| crystal | case | theory | remark | result |
|---|---|---|---|---|
| the gas-phase reaction CoHF → Co + HF | - | ωB97M-V//PBE0-D3(BJ) | not checked against measurements | reaction enthalpy at 298 K 145.9 kJ mol⁻¹; G(products) − G(reactants) at 298 K and 1 bar 113 kJ mol⁻¹; G(products) − G(reactants) at 500 K and 1 bar 91 kJ mol⁻¹; G(products) − G(reactants) at 700 K and 1 bar 69 kJ mol⁻¹ |
| the gas-phase reaction Si(OCH3)3(CH2CH2CH3) + SiH(NH2)3 → SiH(OCH3)2(CH2CH2CH3) + Si(NH2)3(OCH3) | second reactant: a molecular model of a hydride on nitride; surface modeled: silicon nitride | PBE0-D3(BJ)//ωB97X-D3(BJ) | not checked against measurements | enthalpy of reaction at 298 K 1.0 kJ mol⁻¹ |
| gas-phase reaction Hf(CH3O)(MeCp)2(CH3) + B(OH)(OSiH3)2 → Hf(OB(OSiH3)2)(MeCp)2(CH3) + CH3OH | second reactant: a molecular model of boron's hydroxyl; surface modeled: silica | r2SCAN-D4//ωB97X-D3(BJ) | not checked against measurements | enthalpy of reaction at 298 K -21.0 kJ mol⁻¹ |
| homogeneous gas reaction in which Pt(PF<sub>3</sub>)<sub>3</sub> oxidatively adds Si<sub>2</sub>H<sub>6</sub> to afford Pt(SiH<sub>3</sub>)<sub>2</sub>(PF<sub>3</sub>)<sub>3</sub> | - | PBE0-D3(BJ)//ωB97X-D3(BJ) | the same calculation in ωB97M-V missed its lab check on transition metals' reaction enthalpies; the path may end in a higher isomer of the product | enthalpy of reaction at 298 K -96.1 kJ mol⁻¹ |
| gas-phase ligand-exchange reaction InCl<sub>3</sub> + Si<sub>2</sub>H<sub>6</sub> → InHCl<sub>2</sub> + SiH<sub>3</sub>SiH<sub>2</sub>Cl | - | CCSD(T)//ωB97X-D3(BJ) | not checked against measurements | enthalpy of reaction at 298 K 7.9 kJ mol⁻¹ |
| the gas-phase oxygen transfer RuOF4 + CO → RuF4 + CO2 | - | PBE0-D3(BJ)//ωB97X-D3(BJ) | the same calculation in ωB97M-V missed its lab check on transition metals' reaction enthalpies | enthalpy of reaction at 298 K -251.1 kJ mol⁻¹ |
| gas-phase reaction Al(EtCp)I2 → Al(cyclo[C(CH2)CHCHCHCH])I2 + CH3 | - | ωB97M-V//PBE0-D3(BJ) | not checked against measurements | reaction enthalpy at 298 K 337.9 kJ mol⁻¹ |
| gas-phase reaction PBr3 + H2O → PBr2(OH) + HBr | - | ωB97M(2)//PBE0-D3(BJ) | not checked against measurements | reaction enthalpy at 298 K -16.2 kJ mol⁻¹ |
| homogeneous gas reaction in which PtCl2(CO) oxidatively adds CH3OH to afford PtH(CH3O)Cl2(CO) | - | r2SCAN-D4//ωB97X-D3(BJ) | the same calculation in ωB97M-V missed its lab check on transition metals' reaction enthalpies | enthalpy of reaction at 298 K 23.9 kJ mol⁻¹ |
| gas-phase reaction SiI3N(C(CH3)(NCH3))(CH3) → CH3NC(CH3)NCH2 + SiHI3 | - | ωB97M(2)//PBE0-D3(BJ) | not checked against measurements | reaction enthalpy at 298 K 217.1 kJ mol⁻¹ |
| gas-phase reaction Mo(acac)3 → Mo(acac)2(CH3) + CH3C(O)CHCO | acac: acetylacetonate | RPBE//PBE0-D3(BJ) | not checked against measurements | reaction enthalpy at 298 K 233.0 kJ mol⁻¹ |
| gas-phase reaction Ga(NEtMe)3 + H2O → Ga(NEtMe)2(OH) + HNEtMe | - | r2SCAN-D4//PBE0-D3(BJ) | not checked against measurements | reaction enthalpy at 298 K -30.9 kJ mol⁻¹ |
| the gas-phase reaction BMe2(StBu) → BMe2(SH) + Me2C=CH2 | - | ωB97M-V//PBE0-D3(BJ) | not checked against measurements | reaction enthalpy at 298 K 67.9 kJ mol⁻¹; G(products) − G(reactants) at 298 K and 1 bar 14 kJ mol⁻¹; G(products) − G(reactants) at 500 K and 1 bar -23 kJ mol⁻¹; G(products) − G(reactants) at 700 K and 1 bar -59 kJ mol⁻¹ |
| gas-phase ligand-exchange reaction TiBr<sub>4</sub> + Al(CH<sub>3</sub>)<sub>3</sub> → Ti(CH<sub>3</sub>)Br<sub>3</sub> + Al(CH<sub>3</sub>)<sub>2</sub>Br | - | ωB97M-V//ωB97X-D3(BJ) | not checked against measurements | enthalpy of reaction at 298 K -23.7 kJ mol⁻¹; reaction Gibbs energy Δ<sub>r</sub>G at 100 °C and 1 bar -32.1 kJ mol⁻¹; reaction Gibbs energy Δ<sub>r</sub>G at 200 °C and 1 bar -35.1 kJ mol⁻¹; reaction Gibbs energy Δ<sub>r</sub>G at 300 °C and 1 bar -38.4 kJ mol⁻¹; reaction Gibbs energy Δ<sub>r</sub>G at 400 °C and 1 bar -41.8 kJ mol⁻¹ |
| gas-phase reaction AlH2F → AlH2 + F | - | PBE0-D3(BJ) | not checked against measurements | reaction enthalpy at 298 K 634.7 kJ mol⁻¹; reaction entropy change, ΔS<sub>r</sub>, at 298 K and 1 bar 131 J/(mol K) |
| the gas-phase reaction Al(C2H5)Br2 → AlBr2 + C2H5 | - | rev-vdW-DF2//PBE0-D3(BJ) | not checked against measurements | reaction enthalpy at 298 K 296.1 kJ mol⁻¹ |
| gas-phase reaction SiH4 → SiH3 + H | - | ωB97M(2)//PBE0-D3(BJ) | not checked against measurements | reaction enthalpy at 298 K 386.2 kJ mol⁻¹ |
| gas-phase reaction Ta(CH3O)5 → TaO(CH3O)4 + CH3 | - | rev-vdW-DF2//PBE0-D3(BJ) | not checked against measurements | reaction enthalpy at 298 K 351.1 kJ mol⁻¹ |
| bimolecular gas-phase abstraction step H + TaCl<sub>5</sub> → TaCl<sub>4</sub> + HCl | - | PBE0-D3(BJ)//ωB97X-D3(BJ) | the same calculation in ωB97M-V missed its lab check on transition metals' reaction enthalpies; strong spin-orbit coupling is left out | enthalpy of reaction at 298 K -72.3 kJ mol⁻¹ |
| gas-phase reaction Al(N(CH3)2)2(dmap) → Al(CH3N(CH3)CH2CH(CH2)O)(N(CH3)2) + HN(CH3)2 | dmap: 1-dimethylamino-2-propoxide | r2SCAN+rVV10//PBE0-D3(BJ) | not checked against measurements | reaction enthalpy at 298 K 208.5 kJ mol⁻¹ |
| gas-phase reaction SiI3N(CH3)2 → SiI2N(CH3)2 + I | - | r2SCAN-D4//PBE0-D3(BJ) | - | reaction enthalpy at 298 K 265.3 kJ mol⁻¹ |
| gas-phase abstraction Ru(cymene)(chd) + H → Ru(cyclo[C(C(CH3)2)CHCHC(CH3)CHCH])(chd) + H2 | chd: 1,3-cyclohexadiene, cymene: p-cymene | PW6B95-D3(BJ)//ωB97X-D3(BJ) | the same calculation in ωB97M-V missed its lab check on transition metals' reaction enthalpies | enthalpy of reaction at 298 K -76.0 kJ mol⁻¹ |
| gas-phase reaction WO(NMe2)4 → W(O)H(NMe2)3 + MeN=CH2 | - | ωB97M(2)//PBE0-D3(BJ) | not checked against measurements | reaction enthalpy at 298 K 123.6 kJ mol⁻¹ |
| the gas-phase reaction cyclo[CH2CH2CH2CH2CH2CH2] → cyclo[CH2CH2CH2CH2CHCH] + H2 | - | rev-vdW-DF2//PBE0-D3(BJ) | not checked against measurements | reaction enthalpy at 298 K 108.0 kJ mol⁻¹ |